Computed values

ligand-exchange pathway from BBr3 + SiH2I2 to BBr2I + SiH2BrI in the gas phase
functional: ωB97X-D3(BJ)
length of the reacting B–Br bond in the first reactant: 1.89 angstrom
Mayer bond order in reactant 1 of the B–Br bond involved in the reaction: 1.38
B partial charge in the first reactant (Hirshfeld scheme): 0.09 e
internuclear distance of the reacting Si–I bond in the second reactant: 2.41 angstrom
Mayer bond order of the second reactant's reacting silicon–iodine bond: 1.18
Si Hirshfeld charge (reactant 2): 0.24 e

reaction intermediate of MoH(O)2Br + BH3 → MoH2(O)2 + BH2Br (ligand exchange, gas phase), singlet, with both the old and the new bonds
functional: ωB97X-D3(BJ)
d(B–Br) for the bond formed by the reaction: 2.12 angstrom
boron-bromine bond order from Mayer analysis for the bond that the reaction forms: 0.76